Computed values

r2SCAN+rVV10 run on La2VTe5 in Pbam finished: total magnetic moment per atom = 0.00 Bohr magnetons per atom
r2SCAN run on Cu2TaSrAs3 in No. 115 finished: total magnetic moment per atom = 0.00 Bohr magnetons per atom
SCAN run on Sc2(CN2)3 in R-3c finished: total magnetic moment per atom = 0.00 Bohr magnetons per atom
r2SCAN run on In2TiGe in No. 4 finished: total magnetic moment per atom = 0.00 Bohr magnetons per atom
r2SCAN run on FeCo2Pd3 in P-3m1 finished: total magnetic moment per atom = 1.34 Bohr magnetons per atom
r2SCAN+rVV10 run on AlHgMgCuSe4 in No. 82 finished: total magnetic moment per atom = 0.00 Bohr magnetons per atom
r2SCAN+U run on HfMnLaO5 in No. 55 finished: total magnetic moment per atom = 0.00 Bohr magnetons per atom
r2SCAN run on Au7Fe2Nb in No. 129 (remark: the magnetic order is undecided) finished: total magnetic moment per atom = 0.55 Bohr magnetons per atom